Computed values

monoclinic TaMoSe4 (Pm, No. 6), isolated sheet, 1 ML by DFT (LDA) (remark: doubtful: it includes the strain energy of another functional's geometry) -> ΔE_f -0.67 eV/atom
rhombohedral Sc2PAs (R-3m, No. 166), nitrogen-on-phosphorus substitution, 1 in every 13 substituted by r²SCAN+rVV10+SOC -> average DOS within approximately ±0.4 eV of the Fermi level 0.129 states/eV per atom
monoclinic BaSrSnGe (C2, No. 5) by hybrid DFT (HSE06) -> computed E_g 0.00 eV
HfZrTa2Se8, isolated sheet by r²SCAN+SOC -> WF 4.95 eV
hexagonal triiron aluminide (10-11) (P6_3/mmc, No. 194), 9.0 Å thin film by DFT (PBEsol) -> WF 4.28 eV
tetragonal Mg14YSc (P4/mmm, No. 123), neutral yttrium-on-scandium antisite, 64-atom supercell, elemental reference states by DFT (r2SCAN) -> energy of formation -0.26 eV
YZrBi (P4/nmm), (100) surface, 10.8 Å film by rev-vdW-DF2 -> WF 3.80 eV
tetragonal Zn3Se2S (I-4m2, No. 119) by Stillinger-Weber (force field) -> arithmetic mean of the Voigt and Reuss shear moduli 32.29 GPa, VRH Young's modulus 84.89 GPa, elastic modulus C11 115.3 GPa, elastic modulus C12 49.49 GPa, elastic modulus C13 61.00 GPa, elastic modulus C33 113.6 GPa
tetragonal Ba2TiMoO6 (I4/mmm, No. 139), neutral barium vacancy, 30 atoms/cell by DFT (r2SCAN) -> mean radial shift ⟨Δr⟩ of the defect's first neighbours (negative if inward) 0.015 Å, maximum host-atom displacement 0.103 Å
tetragonal LaTiPt2Zn (100) (I-4m2, No. 119), 8.1 Å thin film by vdW-DF3-opt2 -> WF 3.91 eV
GaSe2, sulfur-on-selenium substitution (2-fold site) in a sheet, 1 in every 48 substituted by vdW-DF2 -> VBM depth below vacuum 5.05 eV
hexagonal SnZnTe2 (P6_3mc, No. 186), isolated sheet, 1 ML by rVV10 -> ΔE_f -0.15 eV/atom